Calculated properties

| Crystal | Symmetry | System | Functional | Remark | Result | observed |
|---|---|---|---|---|---|---|
| YZn4Ga2 | Cmmm | at 5 GPa | PBEsol+SOC | - | density of states within about 0.2 eV of the Fermi energy 0.278 states/eV per atom | - |
| AlMn | Pm-3m | [111] axis strained uniaxially by +1.5% | DFT (LDA) | - | density of states within about 0.2 eV of the Fermi energy 1.114 states/eV per atom; average electron speed at the Fermi level 2.639 10⁵ m/s; spin polarization near the Fermi level -82.22 %; highest spin magnetic moment among all atomic sites 1.732 Bohr magnetons; ΔE vs. the undeformed cell 2.316 meV/atom; uniaxial stress (+ tensile, − compressive) 4.166 GPa | unstrained AlMn (τ, P4/mmm): ordered moment 1.94 μB (for Mn) |
| Y2Mn2Ga2B | C2/m | +1% biaxial strain in the (100) plane | DFT (r2SCAN) | - | cell length a 10.43 Å; lattice parameter b 3.790 Å; lattice parameter c 7.169 Å; mass density 6.160 g/cc; avg. NN distance r_NN 2.295 Å; min. Ga–1NN distance 2.453 Å | - |
| ordered Ta0.6Nb0.4C | Immm | (010) biaxial strain, ε = +0.75% | r2SCAN-L | - | density of states within about 0.2 eV of the Fermi energy 0.345 states/eV per atom | - |
| MgSnN2 | R-3m | - | DFT-PBEsol | - | Debye characteristic temperature from elastic data 648.0 K | - |
| Zn3Se2S | Pm | - | mBJ | - | m_e* 0.22 m0 | - |
| TiVCSi | P-3m1 | -0.8% uniaxial strain along [0001] | HSE12s | - | calculated band-gap energy 0.0 eV | - |
| ZnHgSeTe | P1 | P1 configuration, 58% heteroatomic pairs | Stillinger-Weber (force field) | - | Hill-averaged shear modulus G_H 21.59 GPa; Hill Young's modulus E_H 57.48 GPa; highest Gamma-point phonon wavenumber of the calculated cell 304.0 cm⁻¹; energy relative to the ordered Cc structure 3.841 meV/atom; Voigt-Reuss-Hill Poisson ratio ν_VRH 0.331; speed of sound (longitudinal, polycrystalline) 3.494 km/s | - |
| Ga2In | I4/mmm | (001) biaxial strain, ε = +2% | r2SCAN+SOC | doubtful: the k-mesh, or the interpolation on it, may be too coarse | atomic volume 21 Å3/atom | - |
| W3SnSe5Te3 | P3m1 | - | TM | - | density of states within about 0.4 eV of the Fermi energy 0.471 states/eV per atom | - |
| rutile SnO2 | P42/mnm | +1.6% uniaxial strain along [110], other dimensions held | r2SCAN+rVV10 | - | ΔE vs. the undeformed cell 3.953 meV/atom; uniaxial stress (+ tensile, − compressive) 6.451 GPa | - |
| ordered Sc0.25In0.75N | P-43m | - | DFT (LDA) | - | Voigt-Reuss-Hill Poisson ratio ν_VRH 0.352; speed of sound (longitudinal, polycrystalline) 5.840 km/s; aggregate shear-wave velocity V_S 2.789 km/s; Debye characteristic temperature from elastic data 381.4 K | - |